DFT (r2SCAN) run on YbPO4 (space group I41/amd) finished: cohesive energy (E_c) = 5.87 eV/atom
DFT (r2SCAN) run on B1 lithium hydride finished: cohesive energy (E_c) = 2.43 eV/atom [expt.: cohesive energy = 112.1 kcal/mol]
DFT (r2SCAN) run on NbInCa₂O₆ (space group P2₁/c) finished: cohesive energy (E_c) = 5.91 eV/atom
DFT (r2SCAN) run on rubidium tetrachlorocuprate (space group Cmce) finished: cohesive energy (E_c) = 3.13 eV/atom
r2SCAN+rVV10 run on Sn₂SrSe₄ (space group Fdd2) (remark: it relaxed far from the starting structure) finished: cohesive energy (E_c) = 3.77 eV/atom
DFT (r2SCAN) run on wurtzite-derived Zn₂PN₃ finished: cohesive energy (E_c) = 4.00 eV/atom
r2SCAN+rVV10 run on D023 hafnium trialuminide (space group I4/mmm) finished: cohesive energy (E_c) = 4.92 eV/atom
DFT (r2SCAN) run on Tl-2212 (Tl2212) finished: cohesive energy (E_c) = 4.43 eV/atom
DFT (r2SCAN) run on sodium triborate (space group P2₁/c) finished: cohesive energy (E_c) = 6.32 eV/atom
RPA run on cotunnite-type tin(II) chloride (space group Pnma), structure relaxed with r2SCAN+rVV10 finished: cohesive energy (E_c) = 3.00 eV/atom [expt.: cohesive energy = 870.6 kJ/mol (atomisation enthalpy at 298 K)]
r2SCAN+rVV10 run on filled skutterudite Ru₄LaSb₁₂ finished: cohesive energy (E_c) = 4.22 eV/atom
DFT (r2SCAN) run on tetragonal bismuthyl iodide finished: cohesive energy (E_c) = 3.15 eV/atom